Calculated properties

*CH<sub>3</sub>C(C)CHCCH<sub>3</sub> → *CH<sub>3</sub>C(C)CHCCH<sub>2</sub> + *H over Ru(0001) by rev-vdW-DF2 → C-H distance in the transition state (breaking bond) 1.56 Å, magnitude of the transition state's imaginary frequency (rigid slab) 951 cm-1, net Bader charge on the adsorbate in the transition state -0.88 e, zero-point correction to the forward barrier -0.14 eV